Computed values

* amorphous CaMgSi2O6, one H2 molecule, at one cell's lowest site, centred 2.4 Å from the nearest atom of the undisturbed glass, closest contact H to O 2.18 Å: rev-vdW-DF2 on r2SCAN+rVV10 geometries (remark: not checked against measurements; a learned potential made the glass) solution energy (from the free gas, negative if bound) 0.08 eV